Simulation summary

amorphous InGaZnO4 of low density (4.75 g/cm³), Ga atom (neighbours O at 1.82, 1.83, 1.86 and 1.92 Å; nearest metal In at 2.97 Å; 4.2 Å from the defect) at an O vacancy (charge +1; the missing O was bonded to 1 In, 1 Ga and 1 Zn; nearest metals In at 1.7 Å, Zn at 1.9 Å, Ga at 2.7 Å, Zn at 2.9 Å and Zn at 3.6 Å); r2SCAN (remark: a learned potential made the glass; this form is never the stable one in HSE06); s-projected atomic spin population (PAW sphere) 0.004 electrons; on-site p spin magnetisation within the PAW radius 0.004 electrons; local d spin magnetization in the PAW sphere 0.001 electrons